{"formula": "amorphous InGaZnO4 of low density (4.75 g/cm³)", "case": "O atom (neighbours Ga at 1.92 Å (which has 4 O), In at 2.19 Å (5 O), In at 2.23 Å (5 O), Zn at 2.23 Å (4 O); 3.85 Å from the defect) at an O vacancy (charge 0; the missing O was bonded to 2 Ga and 1 Zn; nearest metals Ga at 2.1 Å, Ga at 2.4 Å, Zn at 2.6 Å, In at 3.6 Å and In at 3.6 Å), 1 eV broadening, energy scale calibrated to ZnO's measured peak", "xc": "r²SCAN with a full core hole", "remark": "not checked against measurements; a learned potential made the glass", "X-ray absorption cross-section σ at O K-edge peak 1 of 4 [Mb]": 1.11, "oxygen K-edge photoabsorption cross section at peak 2 of 4 [Mb]": 0.77, "O K-edge XANES peak cross-section (peak 3 of 4) [Mb]": 0.74, "O K-edge XAS peak cross-section (peak 4 of 4) [Mb]": 0.41}
{"formula": "amorphous In-Ga oxide (In:Ga = 1:1)", "case": "O atom (neighbours Ga at 1.83 Å (which has 5 O), In at 2.05 Å (5 O), In at 2.12 Å (5 O)), defect-free, quenched sample 4, 1 eV broadening, energy scale calibrated to ZnO's measured peak", "xc": "LAK with a full core hole on r²SCAN geometries", "remark": "not checked against measurements; a learned potential made the glass", "X-ray absorption cross-section σ at O K-edge peak 1 of 2 [Mb]": 0.75, "oxygen K-edge photoabsorption cross section at peak 2 of 2 [Mb]": 1.20}
{"formula": "a-In–Ga–Zn–O with cation ratio In:Ga:Zn = 2:1:2", "case": "O atom (neighbours Ga at 1.80 Å (which has 4 O), Zn at 1.91 Å (4 O), Zn at 1.94 Å (4 O); 3.54 Å from the defect) at an O vacancy (charge +2; the missing O was bonded to 1 In and 3 Zn; nearest metals Zn at 1.8 Å, Zn at 2.7 Å, In at 3.1 Å, Zn at 3.5 Å and Ga at 3.6 Å), 1 eV smearing, energy calibration from the experimental ZnO peak position", "xc": "r²SCAN with half a core hole", "remark": "not checked against measurements; a learned potential made the glass; includes a lasting rearrangement of the glass", "X-ray absorption cross-section σ at O K-edge peak 1 of 2 [Mb]": 1.18, "oxygen K-edge photoabsorption cross section at peak 2 of 2 [Mb]": 0.74}
{"formula": "In-Zn-O in the amorphous phase (In:Zn at. ratio 1:1)", "case": "O atom (neighbours Zn at 1.88 Å (which has 4 O), Zn at 2.02 Å (4 O), In at 2.06 Å (5 O), Zn at 2.25 Å (5 O)), non-defective cell, melt-quench realization 4, spectrum broadened by 1 eV, photon energies calibrated using the experimental ZnO peak", "xc": "r²SCAN with half a core hole", "remark": "not checked against measurements; a learned potential made the glass", "X-ray absorption cross-section σ at O K-edge peak 1 of 3 [Mb]": 0.96, "oxygen K-edge photoabsorption cross section at peak 2 of 3 [Mb]": 1.04, "O K-edge XANES peak cross-section (peak 3 of 3) [Mb]": 0.47}
{"formula": "amorphous In-Ga-Zn oxide (In:Ga:Zn = 10:1:1)", "case": "O atom (of a hydroxyl; neighbours In at 2.18 Å (which has 5 O), In at 2.19 Å (5 O); H at 0.982 Å; 0.98 Å from the defect) at interstitial H (charge +1; as a hydroxyl; nearest metals In at 2.6 Å, In at 2.6 Å, In at 3.0 Å, In at 3.1 Å and In at 3.2 Å), 1 eV broadening, energy scale calibrated to ZnO's measured peak", "xc": "r²SCAN with half a core hole", "remark": "not checked against measurements; a learned potential made the glass; includes a lasting rearrangement of the glass", "X-ray absorption cross-section σ at O K-edge peak 1 of 3 [Mb]": 0.59, "oxygen K-edge photoabsorption cross section at peak 2 of 3 [Mb]": 0.88, "O K-edge XANES peak cross-section (peak 3 of 3) [Mb]": 1.16}
{"formula": "a-In–Ga–Zn–O with cation ratio In:Ga:Zn = 4:2:3", "case": "O atom (neighbours Ga at 1.93 Å (which has 5 O), Zn at 2.02 Å (5 O), In at 2.24 Å (6 O), In at 2.26 Å (6 O)), non-defective cell, melt-quench realization 2, spectrum broadened by 1 eV, photon energies calibrated using the experimental ZnO peak", "xc": "LAK with a full core hole on r²SCAN geometries", "remark": "not checked against measurements; a learned potential made the glass", "X-ray absorption cross-section σ at O K-edge peak 1 of 2 [Mb]": 0.94, "oxygen K-edge photoabsorption cross section at peak 2 of 2 [Mb]": 0.84}
{"formula": "amorphous In-Ga-Zn oxide (In:Ga:Zn = 3:1:1)", "case": "O atom (neighbours In at 2.01 Å (which has 5 O), In at 2.07 Å (5 O), In at 2.08 Å (6 O); 2.83 Å from the defect) at an O vacancy (charge 0; the missing O was bonded to 3 In; nearest metals In at 1.7 Å, In at 1.8 Å, In at 2.2 Å, In at 3.2 Å and Ga at 3.6 Å), 1 eV broadening, energy scale calibrated to ZnO's measured peak", "xc": "LAK with a full core hole on r²SCAN geometries", "remark": "not checked against measurements; a learned potential made the glass", "X-ray absorption cross-section σ at O K-edge peak 1 of 3 [Mb]": 0.84, "oxygen K-edge photoabsorption cross section at peak 2 of 3 [Mb]": 0.68, "O K-edge XANES peak cross-section (peak 3 of 3) [Mb]": 0.67}
{"formula": "amorphous In-Ga-Zn oxide (In:Ga:Zn = 1:1:2)", "case": "O atom (neighbours Ga at 1.88 Å (which has 4 O), In at 2.06 Å (5 O), In at 2.19 Å (6 O)), defect-free, quenched sample 2, 1 eV broadening, energy scale calibrated to ZnO's measured peak", "xc": "r²SCAN with half a core hole", "remark": "not checked against measurements; a learned potential made the glass", "X-ray absorption cross-section σ at O K-edge peak 1 of 2 [Mb]": 1.07, "oxygen K-edge photoabsorption cross section at peak 2 of 2 [Mb]": 1.02}
{"formula": "a-In–Ga–Zn–O with cation ratio In:Ga:Zn = 1:2:1", "case": "O atom (neighbours Ga at 1.85 Å (which has 4 O), Ga at 1.96 Å (5 O), Zn at 2.08 Å (5 O), In at 2.19 Å (5 O)), non-defective cell, melt-quench realization 2, spectrum broadened by 1 eV, photon energies calibrated using the experimental ZnO peak", "xc": "r²SCAN with a full core hole", "remark": "not checked against measurements; a learned potential made the glass", "X-ray absorption cross-section σ at O K-edge peak 1 of 3 [Mb]": 1.10, "oxygen K-edge photoabsorption cross section at peak 2 of 3 [Mb]": 0.83, "O K-edge XANES peak cross-section (peak 3 of 3) [Mb]": 0.72}
{"formula": "In-Ga-O in the amorphous phase (In:Ga at. ratio 3:1)", "case": "O atom (neighbours In at 2.04 Å (which has 6 O), In at 2.07 Å (6 O), In at 2.12 Å (6 O)), non-defective cell, melt-quench realization 3, spectrum broadened by 1 eV, photon energies calibrated using the experimental ZnO peak", "xc": "r²SCAN with half a core hole", "remark": "not checked against measurements; a learned potential made the glass", "X-ray absorption cross-section σ at O K-edge peak 1 of 3 [Mb]": 1.13, "oxygen K-edge photoabsorption cross section at peak 2 of 3 [Mb]": 0.71, "O K-edge XANES peak cross-section (peak 3 of 3) [Mb]": 0.91}
{"formula": "amorphous In-Ga-Zn oxide (In:Ga:Zn = 1:3:6)", "case": "O atom (neighbours Ga at 1.83 Å (which has 4 O), Ga at 1.85 Å (4 O), Ga at 2.05 Å (6 O)), defect-free, quenched sample 3, 1 eV broadening, energy scale calibrated to ZnO's measured peak", "xc": "LAK with a full core hole on r²SCAN geometries", "remark": "not checked against measurements; a learned potential made the glass", "X-ray absorption cross-section σ at O K-edge peak 1 of 2 [Mb]": 1.15, "oxygen K-edge photoabsorption cross section at peak 2 of 2 [Mb]": 0.93}
{"formula": "a-In–Ga–Zn–O with cation ratio In:Ga:Zn = 2:1:1", "case": "O atom (neighbours In at 2.15 Å (which has 5 O), In at 2.17 Å (6 O), In at 2.18 Å (6 O), In at 2.45 Å (6 O)), non-defective cell, melt-quench realization 4, spectrum broadened by 1 eV, photon energies calibrated using the experimental ZnO peak", "xc": "LAK with a full core hole on r²SCAN geometries", "remark": "not checked against measurements; a learned potential made the glass", "X-ray absorption cross-section σ at O K-edge peak 1 of 3 [Mb]": 1.02, "oxygen K-edge photoabsorption cross section at peak 2 of 3 [Mb]": 0.81, "O K-edge XANES peak cross-section (peak 3 of 3) [Mb]": 0.41}
{"formula": "amorphous In-Ga-Zn oxide (In:Ga:Zn = 5:1:3)", "case": "O atom (neighbours Ga at 1.83 Å (which has 4 O), Zn at 1.96 Å (4 O), In at 2.19 Å (6 O), In at 2.40 Å (6 O)), defect-free, quenched sample 1, 1 eV broadening, energy scale calibrated to ZnO's measured peak", "xc": "LAK with a full core hole on r²SCAN geometries", "remark": "not checked against measurements; a learned potential made the glass", "X-ray absorption cross-section σ at O K-edge peak 1 of 4 [Mb]": 1.11, "oxygen K-edge photoabsorption cross section at peak 2 of 4 [Mb]": 0.83, "O K-edge XANES peak cross-section (peak 3 of 4) [Mb]": 0.64, "O K-edge XAS peak cross-section (peak 4 of 4) [Mb]": 0.39}
{"formula": "amorphous In-Ga-Zn oxide (In:Ga:Zn = 5:1:6)", "case": "O atom (neighbours Zn at 1.90 Å (which has 4 O), Zn at 1.91 Å (4 O), Zn at 1.98 Å (4 O)), defect-free, quenched sample 3, 1 eV broadening, energy scale calibrated to ZnO's measured peak", "xc": "r²SCAN with a full core hole", "remark": "not checked against measurements; a learned potential made the glass", "X-ray absorption cross-section σ at O K-edge peak 1 of 2 [Mb]": 1.06, "oxygen K-edge photoabsorption cross section at peak 2 of 2 [Mb]": 0.50}